Simulation summary

| formula | case | theory | remark | widening of the pore, nearest-H in-plane shift away from the guest, averaged [Å] | widening of the pore, nearest-B in-plane shift away from the guest, averaged [Å] |
|---|---|---|---|---|---|
| one NH3 molecule on free-standing monolayer h-BN with a six-atom hole (one ring) whose 6 rim atoms each carry one H | at the transition state for passing through | r²SCAN+rVV10 | the gas bonds to the opening on its way, and may stay there; the molecule can also react with the sheet | 0.14 | 0.14 |